r2SCAN+rVV10 gives the reaction Zn-O + H2 → Zn-H + H-O of one molecule with one Zn-O bond in amorphous ZnSnO3 (at one 2.06 Å bond picked as typical, with the attacked Zn bonded to 5 O, and the leaving O to 2 Sn and 2 Zn at angles of 104°, 109° and 110° to the bond) (remark: a learned potential made the glass; reducing the cations instead may be far more favourable; the attacked bond doesn't fully break) a calculated E<sub>g</sub>(Γ) of the product cell of 0.85 eV. HSE06 on r2SCAN geometries gives a Zn atom (bonded to 4 O; 3.92 Å from the defect) at an O vacancy holding one H (charge +1; as H on metal; the missing O was bonded to 4 Zn; nearest metals Zn at 1.9 Å, Zn at 1.9 Å, Zn at 2.0 Å, Zn at 2.5 Å and Zn at 3.5 Å) in amorphous indium-zinc oxide (1:2 In:Zn) (remark: such values missed their lab check; a learned potential made the glass) a C_Q(⁶⁷Zn) of 16.6 MHz.